Ti3Ag3Au (space group #65)
functional: DFT (r2SCAN)
remark: doubtful: it includes the strain energy of another functional's geometry
energy difference ΔE with respect to the Cmcm arrangement having 56% dissimilar-atom pairs: -6.330 meV per atom